Computed values

formula & space group & case & method & remark & result \\
\hline
NiSi (nickel monosilicide) & Pmmn & +3.6% shear deformation between [100] and [001] & LAK & - & density of states within about 0.2 eV of the Fermi energy 0.257 states/eV per atom; ⟨v$_F$⟩ 6.076 10⁵ m/s \\
HfZrTaTe$_6$ & R3 & - & HSE06+D3(BJ) & doubtful: it includes the strain energy of another functional's geometry & formation enthalpy -0.76 eV/atom \\
MoGa & I4$_1$/amd & - & PBEsol+DMFT & - & max. long-lived d moment (PM state) 0.137 μB; largest instantaneous d-electron local moment 1.796 μB; quasiparticle mass enhancement 1/Z 1.172 \\
BaCa$_5$O$_6$ & C2/m & - & hybrid DFT (HSE06) & - & formation enthalpy -2.90 eV/atom \\
PdFe & Pm$\bar{3}$m & - & MACE-MPA-0 (machine-learned potential) & not the ground state & elastic stiffness constant C$_{11}$ 97.25 GPa; elastic stiffness constant C$_{12}$ 172.5 GPa; elastic stiffness constant C$_{44}$ 92.27 GPa \\
LaO$_2$ & P4$_2$/mnm & - & DFT (r2SCAN) & doubtful: a missing or small moment may come from starting with too little spin, or none & density of states within about 0.2 eV of the Fermi energy 0.296 states/eV per atom; energy relative to the C2/m phase 475.5 meV per atom \\
Hg2Zn3Se3Te2 & R3m & - & SevenNet-0 (machine-learned potential) & - & formation enthalpy -0.42 eV/atom \\
TiCr$_2$NbO$_8$ & C222 & - & SOGGA & - & density of states within about 0.4 eV of the Fermi energy 0.304 states/eV per atom; spin polarization around the Fermi energy 98.40 %; largest single-site spin moment (m$_{max}$) 2.356 μB \\